First-principles data

Crystal; System; Theory; Remark; Result
amorphous Al2O3 with 7.2×10¹⁴ OH/cm²; "MoOCl4 adsorbed on a full inhibitor layer of bis(dimethylamino)dimethylsilane (bound by SiMe2(NMe2)2 + H* → SiC4H12N* + C2H7N; 1.8 per nm²), 1.11 nm² cell, gas at 10 Pa"; transition-state theory on r²SCAN+rVV10; "not checked against measurements; one patch of a glass that a learned potential made; the slab has a lower form; with estimated vibrations"; log10(equilibrium coverage) of the molecularly adsorbed species at 400 °C, as a fraction of sites and with reactions neglected -8.0
amorphous SiO2 with 4.1 OH per nm²; methoxytrimethylsilane adsorbed, 1.45 nm² cell, gas at 10 Pa; transition-state theory on optB88-vdW//r²SCAN+rVV10; "not checked against measurements; one patch of a glass that a learned potential made; the slab has a lower form"; log10(equilibrium coverage) of the molecularly adsorbed species at 250 °C, as a fraction of sites and with reactions neglected -2.8
bare Ru(0001); "bis(ethylcyclopentadienyl)ruthenium adsorbed on a full inhibitor layer of bis(dimethylamino)dimethylsilane (bound by SiMe2(NMe2)2 → SiC6H17N2* + ½ H2; 1.9 per nm²), 1.57 nm² cell, gas at 10 Pa"; transition-state theory on r²SCAN+rVV10; "not checked against measurements; with estimated vibrations"; log10(equilibrium coverage) of the molecularly adsorbed species at 250 °C, as a fraction of sites and with reactions neglected -7.6
a-Si3N4 with 4.3 NH2/nm² and 4.3 NH/nm²; "Mo(CO)6 adsorbed on a full inhibitor layer of butylamine (bound by BuNH2 → C4H11N*; 1.7 per nm²), less one molecule per cell,, 1.16 nm² cell, gas at 10 Pa"; transition-state theory on HSE06-D3(BJ)//r²SCAN+rVV10; "not checked against measurements; one patch of a glass that a learned potential made; the slab has a lower form; with estimated vibrations"; log10(equilibrium coverage) of the molecularly adsorbed species at 250 °C, as a fraction of sites and with reactions neglected -6.6
pristine W(110); "HfCl4 adsorbed on a full inhibitor layer of 1,3-dimethylimidazol-2-ylidene (bound by IMe → C5H7N2* + ½ H2; 3.4 per nm²), 1.48 nm² cell, gas at 10 Pa"; transition-state theory on r²SCAN+rVV10; "not checked against measurements; with estimated vibrations"; log10(equilibrium coverage) of the molecularly adsorbed species at 250 °C, as a fraction of sites and with reactions neglected -6.7
pristine Cu(111); "tetrakis(dimethylamido)hafnium adsorbed on a full inhibitor layer of hexafluoroacetylacetone (enol) (bound by Hhfac → C5HO2F6* + ½ H2; 2.7 per nm²), less one molecule per cell,, 1.48 nm² cell, gas at 10 Pa"; transition-state theory on rev-vdW-DF2//r²SCAN+rVV10; "not checked against measurements; the inhibitors move aside, over an unknown barrier; with estimated vibrations"; log10(equilibrium coverage) of the molecularly adsorbed species at 250 °C, as a fraction of sites and with reactions neglected -7.8